Relaxed structures from a DFT study of one impact of a neutral 50 eV Ar atom on bare Mo(110); incident along the normal, on a line that passes 0.87 Å from Mo at the top and 0.84 Å from Mo 2.1 Å below the top

They can include metastable forms, forms that only their symmetry keeps from distorting, and reference structures, such as a clean host or a free molecule. Many lattices were held, and may come from another functional. Learned potentials proposed many of the starting structures, and made any amorphous part.

A slab after an impact (130 Mo atoms), relaxed in r2SCAN with the first 26 atoms held:
130
Lattice="8.5316 -10.7249 0 13.7454 4.0218 0 0 0 22.8" pbc="T T F"
Mo 9.954 -10.055 2
Mo 7.584 -8.714 2
Mo 12.797 -8.714 2
Mo 10.428 -7.373 2
Mo 15.641 -7.373 2
Mo 8.058 -6.033 2
Mo 13.271 -6.033 2
Mo 18.485 -6.033 2
Mo 5.688 -4.692 2
Mo 10.902 -4.692 2
Mo 16.115 -4.692 2
Mo 3.318 -3.352 2
Mo 8.532 -3.352 2
Mo 13.745 -3.352 2
Mo 18.959 -3.352 2
Mo 6.162 -2.011 2
Mo 11.375 -2.011 2
Mo 16.589 -2.011 2
Mo 3.792 -0.67 2
Mo 9.006 -0.67 2
Mo 14.219 -0.67 2
Mo 6.636 0.67 2
Mo 11.849 0.67 2
Mo 9.479 2.011 2
Mo 14.693 2.011 2
Mo 12.323 3.352 2
Mo 11.371 -9.387 4.121
Mo 9.003 -8.048 4.114
Mo 14.22 -8.043 4.114
Mo 6.635 -6.704 4.116
Mo 11.852 -6.712 4.122
Mo 17.059 -6.704 4.116
Mo 4.267 -5.361 4.116
Mo 9.481 -5.365 4.118
Mo 14.694 -5.362 4.111
Mo 19.905 -5.37 4.12
Mo 7.107 -4.022 4.116
Mo 12.326 -4.028 4.117
Mo 17.537 -4.02 4.118
Mo 4.738 -2.679 4.123
Mo 9.951 -2.68 4.116
Mo 15.166 -2.679 4.117
Mo 2.37 -1.341 4.116
Mo 7.581 -1.343 4.123
Mo 12.793 -1.347 4.112
Mo 0.004 0 4.122
Mo 5.212 0.003 4.122
Mo 10.427 0 4.111
Mo 15.639 0 4.119
Mo 8.061 1.337 4.12
Mo 13.265 1.343 4.126
Mo 10.897 2.68 4.114
Mo 15.634 -7.376 6.347
Mo 9.482 2.014 6.348
Mo 9.952 -10.055 6.376
Mo 7.584 -8.706 6.364
Mo 12.785 -8.731 6.38
Mo 10.425 -7.386 6.365
Mo 8.056 -6.033 6.364
Mo 13.271 -6.04 6.361
Mo 18.491 -6.034 6.36
Mo 5.692 -4.692 6.367
Mo 10.903 -4.69 6.352
Mo 16.119 -4.694 6.36
Mo 8.53 -3.361 6.363
Mo 13.749 -3.354 6.361
Mo 3.32 -3.348 6.364
Mo 18.96 -3.348 6.358
Mo 6.162 -2.013 6.355
Mo 11.377 -2.015 6.355
Mo 16.596 -2.012 6.359
Mo 3.786 -0.674 6.374
Mo 8.995 -0.678 6.365
Mo 14.228 -0.668 6.362
Mo 6.624 0.676 6.356
Mo 11.847 0.669 6.353
Mo 14.693 2.02 6.357
Mo 12.333 3.36 6.374
Mo 8.539 -10.711 8.61
Mo 11.373 -9.4 8.642
Mo 9.024 -8.065 8.621
Mo 14.208 -8.055 8.618
Mo 6.627 -6.68 8.615
Mo 11.842 -6.699 8.598
Mo 17.067 -6.699 8.602
Mo 9.481 -5.387 8.594
Mo 14.701 -5.368 8.599
Mo 19.914 -5.339 8.597
Mo 7.114 -4.014 8.61
Mo 12.327 -4.035 8.59
Mo 17.546 -4.017 8.606
Mo 4.751 -2.686 8.59
Mo 9.964 -2.713 8.605
Mo 15.175 -2.682 8.604
Mo 2.349 -1.321 8.627
Mo 7.615 -1.327 8.577
Mo 12.791 -1.348 8.599
Mo 18.008 -1.346 8.617
Mo 5.219 -0.02 8.611
Mo 10.437 0.008 8.6
Mo 15.614 -0.004 8.561
Mo 8.048 1.35 8.599
Mo 13.281 1.349 8.597
Mo 10.908 2.687 8.6
Mo 7.552 -8.688 10.701
Mo 12.816 -8.729 10.678
Mo 15.643 -7.354 10.728
Mo 10.426 -7.304 10.733
Mo 8.08 -6.053 10.749
Mo 13.276 -5.997 10.71
Mo 18.465 -6.025 10.71
Mo 10.916 -4.746 10.732
Mo 16.153 -4.707 10.727
Mo 8.565 -3.41 10.72
Mo 13.753 -3.379 10.706
Mo 19.009 -3.356 10.745
Mo 11.402 -2.023 10.703
Mo 16.599 -2.027 10.721
Mo 8.988 -0.671 10.657
Mo 14.228 -0.604 10.66
Mo 11.826 0.645 10.712
Mo 6.648 0.702 10.739
Mo 9.48 2.011 10.709
Mo 14.662 2.017 10.703
Mo 12.31 3.335 10.655
Mo 3.303 -3.337 10.754
Mo 6.17 -2.007 10.774
Mo 3.903 -0.724 10.845
Mo 5.679 -4.694 10.868
Mo 4.765 -2.775 12.556
